| compound | symmetry | functional | result |
|---|---|---|---|
| NaTlZnCl4 | P2_1/m | HSE06 hybrid DFT | calculated least direct gap 5.42 eV; calculated band gap with spin-orbit coupling 4.92 eV; calculated least direct gap with spin-orbit coupling 5.19 eV |
| Ti3MoPt | Cmcm | r2SCAN meta-GGA | elastic constant (C11) 285 GPa; elastic constant (C12) 117 GPa; elastic constant (C13) 150 GPa; elastic constant (C22) 292 GPa; elastic constant (C23) 112 GPa; elastic constant (C33) 288 GPa |
| Li2AcBS4 | I-42m | r2SCAN meta-GGA | distance to the next valence band 0.68 eV |
| CaTiS3 | P1 | r2SCAN meta-GGA | elastic constant (C44) 12.4 GPa; elastic constant (C55) 10.6 GPa; elastic constant (C66) 23.2 GPa; elastic constant (C14) -1.5 GPa; elastic constant (C15) 3.5 GPa; elastic constant (C16) 7.6 GPa |
| Sr2InHfO6 | P2_1/c | r2SCAN meta-GGA | states at the Fermi level per eV per atom of its element (Sr 4d) 0.049; states at the Fermi level per eV per atom of its element (In 5s) 0.004; states at the Fermi level per eV per atom of its element (In 5p) 0.012; states at the Fermi level per eV per atom of its element (Hf 5d) 0.028; states at the Fermi level per eV per atom of its element (O 2p) 1.02 |
| NbCoRh | Ima2 | r2SCAN meta-GGA | resistivity times mean free path along worst axis 40.4 ×10⁻¹⁶ Ω m² |
| K2ThSeS2 | C2/m | r2SCAN+rVV10 | electron mass (at 10° from [101]) 0.75 m_e; electron mass (along b) 0.89 m_e; electron mass (at 7° from [10−1]) 1.3 m_e |
| V5Mn4Ru | P4/mmm | r2SCAN meta-GGA | permittivity at 633 nm (ε1) 4.1; permittivity at 633 nm (ε2) 22 |
| K2BaPu2O7 | I4/mmm | r2SCAN meta-GGA | volume 17.2 Å³/atom |
| BaSr3Zr4Se12 | Pm | r2SCAN+rVV10 | shear modulus 29.3 GPa; Young's modulus 74.1 GPa; Poisson ratio 0.26; density 5.44 g/cm³; hydrostatic bulk modulus 51.3 GPa; universal anisotropy index 0.67 |
| Ba2MgPt2In3 | Cm | r2SCAN meta-GGA | permittivity at 633 nm (ε1) -1.3; permittivity at 633 nm (ε2) 14 |
| Rh2AuGe | P4/mmm | r2SCAN meta-GGA | bulk modulus 195 GPa |